DFT results

PET-MAD-S 1.6 (machine-learned potential) run on Pb2SeTe(11-20) surface [R-3m], 9.0 Å thick film finished: surface energy = 0.27 J/m2